Q: What does GFN1-xTB (tight binding) give for omega-phase titanium (ε_[11-20] = +1%, uniaxial)?
A: The strain energy E_s is 1.224 meV per atom and the stress along the uniaxial loading direction (positive for tension) is 1.613 GPa.

Q: What does LAK give for Cs1 F6 Rb2 Sc1 (space group I4/m) (remark: doubtful)?
A: The reciprocal of the direction-averaged inverse hole effective mass is 3.520 m₀.

Q: What does HSE06@PBE give for O6 Pb1 Sn1 Sr2 (space group C2/m)?
A: The calculated band gap is 1.81 eV.

Q: What does HSE06@PBE give for Hf1 O8 Si3 (space group P2) (+0.75% isotropic strain within the (001) plane)?
A: The calculated min. direct gap is 6.625 eV.

Q: What does GFN1-xTB (tight binding) give for Si3 Sn1 (space group Fmm2) (-1.5% isotropic strain within the (010) plane) (remark: without LO-TO splitting)?
A: The top zone-centre optical mode is 488 cm^-1.

Task: estimate the DFT-PBEsol result for Cd1 O2 Zn1 (space group P3m1) (-0.75% isotropic strain within the (0001) plane).
Answer: mean atomic volume 13.8 Å3/atom

Q: What does DFT-PBE give for YScO3 (yttrium orthoscandate) (space group C2/m) (at 12 GPa)?
A: The calculated min. direct gap is 4.205 eV.

Q: What does SCAN give for As1 Co1 O2 Sr1 (space group P4/mmm)?
A: The magnetization M is 0.50 μB per atom.